DFT results

Q: What does r²SCAN on r²SCAN+rVV10 geometries give for the reaction Si-O + HCl → Si-Cl + H-O of one molecule with one Si-O bond in densified a-SiO₂ (at one 1.62 Å bond picked as typical, with the attacked Si bonded to 4 O, and the leaving O to 2 Si at an angle of 139° to the bond) (remark: barely checked against measurements; the glass is a bond-switching model; probably about 0.2 eV too low, to judge by coupled cluster on molecules; the attacked bond doesn't fully break)?
A: The E_TS (vs. free gas + empty glass) is 2.52 eV and the reaction barrier measured from the molecule's most stable state beside the bond is 1.47 eV.

Task: estimate the RPBE//r²SCAN+rVV10 result for the reaction H(g) + NH2* → NH* + H2(g) (abstraction by a radical) at a surface Si atom on otherwise H-covered 3C-SiC(001)-2×1 (a neighbouring Si bears H, 1.52 nm² cell) (remark: r2SCAN+rVV10 missed its lab check on barriers).
Answer: ΔE‡ measured from the infinitely separated reactants 0.28 eV and reverse barrier from the adsorbed products 0.62 eV

Q: What does r²SCAN+rVV10 give for the reaction O-H* + AlMe2(OiPr) → O-AlMe(OiPr)* + CH4 (first ligand exchange) on hydroxylated m-HfO₂(1̄11) surface bearing 2.3 terminal and 2.3 bridging OH plus 2.3 H₂O per nm² (1.31 nm² cell) (remark: this method missed its lab check on barriers)?
A: The ΔE‡ measured from the infinitely separated reactants is -1.88 eV and the reverse barrier from the adsorbed products is 2.39 eV.

Q: What does rev-vdW-DF2 on r²SCAN+rVV10 geometries give for the reaction Nb-O + CH3OH → Nb-OCH3 + H-O of one molecule with one Nb-O bond in amorphous-phase Nb₂O₅ (lowest found in a search over such bonds) (remark: barely checked against measurements; a learned potential made the glass; probably about 0.2 eV too low, to judge by coupled cluster on molecules; the search is unsure in glasses with a metal; the attacked bond doesn't fully break)?
A: The E_TS (vs. free gas + empty glass) is -0.28 eV.

Task: estimate the r²SCAN+rVV10 result for the reaction Ge-Se + HBr → Ge-Br + H-Se of one molecule with one Ge-Se bond in amorphous-phase GeSe₂ (mean over 3 typical bonds) (remark: barely checked against measurements; a learned potential made the glass; probably about 0.2 eV too low, to judge by coupled cluster on molecules; at some sites the attacked bond doesn't fully break; at some sites a higher saddle may lie on the way).
Answer: E_TS (vs. free gas + empty glass) 0.99 eV and reaction barrier measured from the molecule's most stable state beside the bond 0.93 eV

Task: estimate the rev-vdW-DF2 on r²SCAN+rVV10 geometries result for the reaction Si-CH3 + HBr → Si-Br + CH4 of one molecule with one Si-CH3 bond in methyl-terminated OSG (SiCOH) with Me/Si ≈ 0.33 (Si₃₀C₁₀O₅₅H₃₀ cell) (at one 1.84 Å bond picked for a low transition state, with the attacked Si bonded to 3 O and 1 C, and the leaving C to 3 H and 1 Si at angles of 111°, 111° and 111° to the bond) (remark: barely checked against measurements; the glass is a bond-switching model; probably about 0.2 eV too low, to judge by coupled cluster on molecules).
Answer: E_TS (vs. free gas + empty glass) 1.30 eV and reaction barrier measured from the molecule's most stable state beside the bond 1.67 eV

Task: estimate the rev-vdW-DF2 on r²SCAN+rVV10 geometries result for the reaction Si-O + HCl → Si-Cl + H-O of one molecule with one Si-O bond in amorphous-phase Hf₂Si₂O₅N₂ (at one 1.67 Å bond picked as typical, with the attacked Si bonded to 2 O and 2 N, and the leaving O to 2 Si at an angle of 129° to the bond) (remark: barely checked against measurements; a learned potential made the glass; other bonds change too; probably about 0.2 eV too low, to judge by coupled cluster on molecules; the search is unsure in glasses with a metal; the highest of 2 saddles).
Answer: E_TS (vs. free gas + empty glass) 1.69 eV and reaction barrier measured from the molecule's most stable state beside the bond 0.14 eV

Q: What does rev-vdW-DF2 on r²SCAN+rVV10 geometries give for the reaction Hf-O + H2S → Hf-SH + H-O of one molecule with one Hf-O bond in amorphous-phase HfSiO₄ (at one 2.09 Å bond picked for a low transition state, with the attacked Hf bonded to 6 O, and the leaving O to 3 Hf at angles of 97° and 151° to the bond) (remark: barely checked against measurements; a learned potential made the glass; other bonds change too; probably about 0.2 eV too low, to judge by coupled cluster on molecules; the search is unsure in glasses with a metal; the attacked bond doesn't fully break)?
A: The E_TS (vs. free gas + empty glass) is -0.07 eV and the reaction barrier measured from the molecule's most stable state beside the bond is 0.79 eV.

Task: estimate the PBE0-D3(BJ) on r²SCAN+rVV10 geometries result for the reaction B-O + H2 → B-H + H-O of one molecule with one B-O bond in borosilicate glass with an atomic ratio B:Si = 4:15 (modeled as Si₃₀B₈O₇₂) (at one 1.36 Å bond picked as typical, with the attacked B bonded to 3 O, and the leaving O to 1 B and 1 Si at an angle of 125° to the bond) (remark: barely checked against measurements; the glass is a bond-switching model; probably about 0.2 eV too low, to judge by coupled cluster on molecules; the attacked bond doesn't fully break).
Answer: E_TS (vs. free gas + empty glass) 1.98 eV and reaction barrier measured from the molecule's most stable state beside the bond 2.12 eV

Task: estimate the PBE0-D3(BJ) on r²SCAN+rVV10 geometries result for the reaction Al-O + NH3 → Al-NH2 + H-O of one molecule with one Al-O bond in amorphous-phase Al₃O₃N (lowest found in a search over such bonds) (remark: barely checked against measurements; a learned potential made the glass; probably about 0.2 eV too low, to judge by coupled cluster on molecules; the search is unsure in glasses with a metal; the attacked bond doesn't fully break; a higher saddle may lie on the way).
Answer: E_TS (vs. free gas + empty glass) 0.79 eV

Q: What does PBE0-D3(BJ) on r²SCAN+rVV10 geometries give for the reaction Si-O + H2 → Si-H + H-O of one molecule with one Si-O bond in amorphous-phase Zn₂SiO₄ (at one 1.65 Å bond picked for a low product, with the attacked Si bonded to 4 O, and the leaving O to 1 Si and 2 Zn at angles of 91° and 111° to the bond) (remark: barely checked against measurements; a learned potential made the glass; other bonds change too; probably about 0.2 eV too low, to judge by coupled cluster on molecules; the search is unsure in glasses with a metal; reducing the cations instead may be far more favourable)?
A: The E_TS (vs. free gas + empty glass) is 2.05 eV and the reaction barrier measured from the molecule's most stable state beside the bond is 1.88 eV.

Q: What does PBE0-D3(BJ) on r²SCAN+rVV10 geometries give for the reaction Na-O + H2 → Na-H + H-O of one molecule with one Na-O bond in amorphous Na2Si2O5 (at one 2.41 Å bond picked for a low transition state, with the attacked Na bonded to 4 O, and the leaving O to 1 Si and 4 Na at angles of 76°, 89°, 112° and 137° to the bond) (remark: barely checked against measurements; a learned potential made the glass; other bonds change too; probably about 0.2 eV too low, to judge by coupled cluster on molecules; the search is unsure in glasses with a metal)?
A: The E_TS (vs. free gas + empty glass) is 1.33 eV.

Task: estimate the r²SCAN+rVV10 result for the reaction Ti-O + H2S → Ti-SH + H-O of one molecule with one Ti-O bond in amorphous TiO2 (lowest found in a search over such bonds) (remark: barely checked against measurements; a learned potential made the glass; probably about 0.2 eV too low, to judge by coupled cluster on molecules; the search is unsure in glasses with a metal; the molecule may have easier ways to react; the attacked bond doesn't fully break; includes a lasting rearrangement of the glass).
Answer: E_TS (vs. free gas + empty glass) 0.73 eV

Q: What does PBE0-D3(BJ) on r²SCAN+rVV10 geometries give for the reaction Si-CH3 + CH3OH → Si-OCH3 + CH4 of one molecule with one Si-CH3 bond in organosilicate glass (SiCOH) with one methyl group to each Si (modelled as Si22C22O33H66) (mean over 3 typical bonds) (remark: barely checked against measurements; the glass is a bond-switching model; probably about 0.2 eV too low, to judge by coupled cluster on molecules)?
A: The E_TS (vs. free gas + empty glass) is 2.03 eV and the reaction barrier measured from the molecule's most stable state beside the bond is 2.17 eV.